We ran HSE06, as a correction to r²SCAN+rVV10 on UO₆Se (001) in P2₁/c, No. 14 and found that its ionisation energy by HSE06 is 9.79 eV and its electron affinity by HSE06 is 5.38 eV.

When Cr(HF2)3 in R-3 is calculated with r²SCAN+U+rVV10, the density is 2.65 g/cm³ and the energy above competing phases is 44 meV/atom.

We ran r²SCAN+rVV10, without spin-orbit coupling, averaged at 300 K, over all directions on K2Ba3Hf2O5ClF5 in P4/nmm and found that its mean hole mass is 1.77 mₑ.

We ran r²SCAN on SrCs₂I₄ in Pbam, No. 55 and found that its net moment is 0.00 μB per atom.

We ran r²SCAN on Ga₂CoNb₅ in I4/mcm, No. 140 and found that its volume is 16.4 Å³ per atom.

When the (110) surface of FeZrTe in F-43m is calculated with HSE06, as a correction to r²SCAN+rVV10, the ionisation energy by HSE06 at the most stable face is 3.68 eV and the electron affinity by HSE06 is 1.89 eV.

When Li9Mg8Ni2 in Cmmm is calculated with r²SCAN, the bulk modulus is 29 GPa.

We ran r²SCAN on InNi₂Li₂O₅ in C2/m, No. 12 and found that its energy of formation is -1.58 eV per atom.

When AgTm₆Te₂ in P6̄2m, No. 189 is calculated with PBEsol, the volume is 25.2 Å³ per atom.

When EuMg3(BF4)8 in C2/m is calculated with r²SCAN+rVV10, the density is 3.11 g/cm³, the energy above competing phases is 27 meV/atom and the cohesive energy is 5.29 eV/atom.

When the (510) surface of ZnBe4Se5 in Cmc21 is calculated with r²SCAN+rVV10, the surface energy is 0.61 J/m².

When Co₃UB₂ in P6/mmm, No. 191 is calculated with r²SCAN, the theoretical band gap is 0.00 eV.